{"compound": "Cd3Zn5S5Se3", "space_group": "P1", "system": "neutral S-on-Se antisite (next to 3 Cd and 1 Zn), 32-atom cell, from the pure elements", "method": "SOGGA", "remark": "doubtful: it includes the strain energy of another functional's geometry", "defect formation enthalpy ΔHf [eV]": -0.21}
{"compound": "Au1 Mo1 Zr2", "space_group": "#123", "system": "neutral Mo_Zr, 32-atom supercell, referenced to the pure elements", "method": "PBEsol", "defect formation enthalpy ΔHf [eV]": 1.14}
{"compound": "CdAs2", "space_group": "Pna21", "system": "neutral Cd vacancy, 24-atom cell, Cd-rich", "method": "PET-OMAD-S (machine-learned potential)", "defect formation enthalpy ΔHf [eV]": 1.20}
{"compound": "S1 Se3 Zn4", "space_group": "#156", "system": "neutral Va_Se (site 3 of 3), 32-atom supercell, referenced to the pure elements", "method": "HSE06", "defect formation enthalpy ΔHf [eV]": 3.87}
{"compound": "Mo10 P1 Si5", "space_group": "#5", "system": "neutral Si_Mo (6-fold site), 32-atom supercell, referenced to the pure elements", "method": "WC", "remark": "doubtful: it includes the strain energy of another functional's geometry", "defect formation enthalpy ΔHf [eV]": 0.54}
{"compound": "Ag9 In2 Zn1", "space_group": "#123", "system": "neutral Agᵢ, 24-atom supercell, referenced to the pure elements", "method": "HSE06", "remark": "doubtful: it includes the strain energy of another functional's geometry", "defect formation enthalpy ΔHf [eV]": 3.39}
{"compound": "Al5 Ga3 P8", "space_group": "#160", "system": "neutral Al_P (site 7 of 8), 48-atom supercell, referenced to the pure elements", "method": "WC", "remark": "doubtful: it includes the strain energy of another functional's geometry", "defect formation enthalpy ΔHf [eV]": 4.05}
{"compound": "Cd7HgS2Se6", "space_group": "P3m1", "system": "neutral S vacancy (next to 4 Cd), 32-atom cell, from the pure elements", "method": "r2SCAN+D3(BJ)", "remark": "doubtful: it includes the strain energy of another functional's geometry", "defect formation enthalpy ΔHf [eV]": 3.46}